DFT results

## LaNiInRuO6 in P-1
r²SCAN+U results
net spin moment: 0.00 μ_B/atom

## ZrRuF8 in P2/m
r²SCAN+rVV10 results
remark: the magnetic order is undecided
net spin moment: 0.20 μ_B/atom

## germanium in I41/a
r2SCAN meta-GGA results
net spin moment: 0.00 μ_B/atom

## LaMnHfO5 in Pbam
r²SCAN+U results
net spin moment: 0.00 μ_B/atom